Calculated properties

Task: estimate the PBEsol on HSE06 geometries result for Al_Si-Vac_Si in diamond cubic silicon (space group Fd-3m) (charge -2, spin 1/2, about C2h symmetry, nucleus: Si with 3 Si at 2.35 to 2.41 Å and 1 Al at 2.70 Å, 3.62 Å from the atom with the most spin, mean of 2 alike) (remark: rough, as it's sensitive to the k-mesh; the isotropic part lacks core polarization).
Answer: ²⁹Si isotropic hf coupling (Axx + Ayy + Azz)/3 8.24 MHz and anisotropic ²⁹Si hyperfine constant b (A∥ = a + 2b) -0.01 MHz